Crystal & Case & Functional & Remark & Thermodynamic charge-state transition energy (0/-1) measured from the valence band top of 4H-SiC [eV] \\
\hline
Si vacancy near the SiO2/4H-SiC(1-100) interface & 4H-SiC side of interface 2, depth 3.8 Å, site with 4 C neighbors & DFT-r2SCAN & one site in one model; a metastable level in HSE06; the defect moves or rebonds away from this site; the same calculation in HSE06 missed its lab check & 1.52 \\